DFT results

Formula	Symmetry	System	Theory	Total magnetic moment per atom [μB per atom]
orthorhombic HfNb2O8V	Cmmm	-	optB86b-vdW	0.23
tetragonal O4TiV	P-421m	ε_[001] = -2%, uniaxial	WC	0.16
tetragonal Ba3Li2O13V4	I4/mmm	-	DFT (r2SCAN)	0.09
rhombohedral Co3Li2NiO8	R3m	4.5 GPa	DFT-PBE	0.07